First-principles data

| Compound | Symmetry | Case | Method | Calculated minimum direct energy gap [eV] | expt. |
|---|---|---|---|---|---|
| Y3GaN4 | P-4m2 | - | B3LYP | 3.251 | - |
| SiC | P3m1 | +1% uniaxial strain along [1-100] | HSE06 | 3.293 | unstrained SiC (cubic, F-43m): smallest direct gap 6.0 eV (300 K) |
| YGaN2 | P-4m2 | at 7.5 GPa | LDA | 1.875 | - |
| antiperovskite Ca3NSb | - | +1.6% uniaxial strain along [001], other dimensions held | HSE06 | 1.083 | - |